First-principles data

crystal, space group, system, functional, remark, result
Ba2LaTaO6, R-3, "Ir_Ta, site fraction 1/4", DFT-HSE06, doubtful: it includes the strain energy of another functional's geometry, substitution energy 8.6 eV
TiRuRhZn, F-43m, -, PET-OMat-S (machine-learned potential), -, longitudinal speed of sound in a polycrystal 5.430 km/s; transverse speed of sound in a polycrystal 2.691 km/s; elastic Debye temperature 371.7 K